Simulation summary

Within r2SCAN, a (001) slab of AuHgS (C2/m) (12.9 Å thick layer) is found to have a WF of 4.87 eV.
The (110) surface of Ti3NbFe2 (P4/mmm) (8.3 Å film) was studied in HSE06, where its WF equals 4.36 eV.
Within PBEsol, a (001) slab of V2Ru2Ga (Cmcm) (8.3 Å thick layer) is found to have a WF of 4.86 eV.
A (100) slab of InSnBi (I4mm) (9.0 Å thick layer) was studied in r2SCAN+SOC, where its WF equals 4.05 eV.
The (110) surface of CaLaInGa (F-43m) (5.3 Å film) was studied in MVS, where its WF equals 3.20 eV.
A (10-10) slab of La6IrCo (R-3) (5.9 Å thick layer) was studied in vdW-DF-C09, where its WF equals 1.66 eV.
A (100) slab of NbPt2 (Immm) (4.2 Å thick layer) was studied in r2SCAN, where its WF equals 4.81 eV.
Within r2SCAN, a (100) slab of FeIr2Rh (I-4m2) (3.8 Å thick layer) is found to have a WF of 4.61 eV.
A (100) slab of GeSiC (I-4m2) (8.3 Å thick layer) was studied in PBEsol, where its WF equals 4.58 eV.
A (100) slab of SrCuZnGe2 (around 9 Å in thickness, indices relative to the ordered structure's axes, outermost Zn exchanged for In) was studied in PBEsol, where its WF equals 3.84 eV.
The (10-10) surface of Ti3MoRh2 (P-3m1) (3.8 Å film) was studied in HSE06, where its WF equals 3.82 eV.
A (110) slab of Y2AuZn (Fm-3m) (7.5 Å thick layer) was studied in r2SCAN, where its WF equals 3.52 eV.
Within PBEsol, a (100) slab of PdAuAg4 (C2/m) (4.3 Å thick layer) (remark: doubtful) is found to have a WF of 4.42 eV.
Within r2SCAN+D3(BJ)-ATM, the (100) surface of Zr2PdH2 (I4/mmm) (6.3 Å film) is found to have a WF of 3.95 eV.
Within HSE06, a (11-20) film of Ca2LaAg2Ge2 (about 11 Å thick (on the ordered crystal's own axes), with Cu for the outermost Ag) is found to have a WF of 3.14 eV.
Within optB86b-vdW, a (001) slab of LaIrGe2 (approx. thickness 9 Å, Pt instead of the outermost Ir) is found to have a WF of 4.09 eV.
Within HSE06, a (001) slab of Ni2SeTe2 (P-1) (5.0 Å thick layer) is found to have a WF of 5.02 eV.
Within r2SCAN, a (10-10) slab of Ru3CuAl2 (P-3m1) (10.9 Å thick layer) is found to have a WF of 4.70 eV.
A (001) film of CrAl12 (about 8 Å thick) was studied in rMS-RPBEl (remark: doubtful), where its WF equals 3.88 eV.
A (100) slab of In4GaAs5 (I-4) (4.7 Å thick layer) was studied in r2SCAN, where its WF equals 4.44 eV.
A (100) slab of MnNiP (P4/nmm) (8.4 Å thick layer) was studied in LDA, where its WF equals 4.58 eV.
An isolated sheet of Hf3Ta2S2Se8 (Cm) (layer count 2) was studied in SG4, where its WF equals 5.11 eV.
The (10-11) surface of Ta5Nb2Ni6 (R-3m) (4.2 Å film) was studied in r2SCAN, where its WF equals 4.30 eV.
Within r2SCAN, a (100) slab of Mo2CoB2 (approx. thickness 11 Å, Ni instead of the outermost Co) is found to have a WF of 4.39 eV.
A (010) slab of Ir7Rh3 (C2/m) (3.8 Å thick layer) was studied in PBEsol, where its WF equals 5.67 eV.
The (010) surface of Sc2MnFeCGe2 (Cm) (9.2 Å film) was studied in PBEsol, where its WF equals 4.24 eV.
Within PBEsol, a (10-10) slab of Rh2Co (P-3m1) (9.1 Å thick layer) is found to have a WF of 4.90 eV.
A (110) slab of Y4ScCu5 (P4/mmm) (9.6 Å thick layer) was studied in r2SCAN+SOC, where its WF equals 3.27 eV.
A (0001) slab of Ca3Mg4 (P63/m) (8.2 Å thick layer) was studied in TM, where its WF equals 3.34 eV.
Within r2SCAN+SOC, a (10-11) slab of BaCu4P2 (R-3m) (3.4 Å thick layer) is found to have a WF of 3.14 eV.
A (110) slab of CoNi2Zn (P4/mmm) (5.3 Å thick layer) was studied in optPBE-vdW, where its WF equals 4.89 eV.
A (001) slab of NP-LaPdSn (4.0 Å thick layer) was studied in PBEsol, where its WF equals 2.77 eV.